C at the asymmetric 35.4° grain boundary (1 -4 1)/(-11 -4 5) (Σ27) in bcc Mo, lowest arrangement found, 6.33 solute atoms per nm²
functional: RPBE
remark: not checked against measurements; the solute changed the boundary's structure
segregation energy from its most stable site in bulk Mo (negative if bound) (mean per solute atom): -1.98 eV